Simulation summary

Ti2VC3 (I4/mmm) was studied in r2SCAN meta-GGA, where its length of lattice vector a equals 3.020 Å and its lattice constant c equals 12.76 Å.